Calculated properties

LDA run on β1-SiNi3 finished: average band velocity magnitude at EF = 1.693 10⁵ m/s
PBE run on Ge2SSe, atomically thin sheet finished: cell length a = 3.825 angstrom, lattice parameter b = 4.393 angstrom, average nearest-neighbor distance ⟨dNN⟩ = 2.468 angstrom, thickness d from the bottommost to the topmost atom = 2.493 angstrom